DFT results

formula  space group  system  theory  remark  work function Φ [eV]  measured
LaNiZn  P-62m  (10-10) surface, 12.3 Å film  PBE  -  2.07  -
nickel thiophosphate  No. 12  isolated sheet, 1 monolayer  PBE+D3(BJ)  not the ground state  5.15  -
Sn2PbSi  No. 11  (010) face, d_slab = 4.4 Å  r2SCAN  -  4.17  -
Mg2Zn  No. 139  (101) face, d_slab = 15.5 Å  PBE  -  3.63  -
Sb2SSeTe  No. 11  (010) face, d_slab = 6.1 Å  PBEsol  doubtful: the cell's symmetry or starting geometry may have kept it from a lower structure  4.63  -
titanium  -  (0001)-oriented film, t ≈ 9 Å, outermost Ti atoms replaced with Nb  r2SCAN  -  4.83  -
ordered Mg0.6Zn0.4O  No. 12  (100) face, d_slab = 4.3 Å  PBE+U  -  5.06  -
WC-type niobium mononitride  No. 187  (11-20) face, d_slab = 5.9 Å  PBE  -  3.99  NbN (phase not stated): work function = 3.92 eV
AuGa  No. 62  (010) face, d_slab = 5.6 Å  PBE  -  4.24  -
NbSSe  -  Bi_Nb defect in a sheet, 8.33% Bi substitution  PBE  doubtful  6.01  -
Ti2GaAs3  No. 187  (11-20) face, d_slab = 5.4 Å  PBE  -  4.63  -
ordered Hf0.5Ti0.5N  No. 187  (11-20) face, d_slab = 4.5 Å  PBEsol  -  3.74  -